DFT results

Q: What does r²SCAN give for URuPtGaSi (P4/nmm)?
A: The atomic volume is 17.6 A^3/atom.

Task: estimate the r²SCAN result for Si$_3$B$_4$O$_{12}$ (R3, no. 146).
Answer: r2SCAN-calculated ε$_{inf}$ 1.54

Task: estimate the r²SCAN result for TaUBiO$_6$ (P$\bar{1}$, no. 2).
Answer: atomic volume 13.5 A^3/atom

Task: estimate the HSE result for K2Cu3PSe (R3m).
Answer: atomic volume 28.3 A^3/atom

Task: estimate the r2SCAN+rVV10 result for MoZrI$_7$ (Cm, no. 8).
Answer: largest atomic magnetic moment 1.55 μ_B and μ_0M_s 0.07 T

Q: What does r2SCAN+rVV10 give for IrRb$_3$Br$_6$ (P2$_1$/c, no. 14)?
A: The density ρ is 4.51 g/cm³ and the atomization energy per atom is 3.22 eV per atom.

Task: estimate the r2SCAN+U result for Magnéli phase V$_4$O$_7$.
Answer: largest atomic magnetic moment 1.32 μ_B, μ_0M_s 0.63 T and min(E$_{non}$-FM) − E$_{FM}$ 19.7 meV per magnetic atom

Q: What does r2SCAN+U give for NiNaF$_4$ (P2$_1$/c, no. 14) (remark: the magnetic order is undecided)?
A: The magnetization M is 0.17 μB/atom.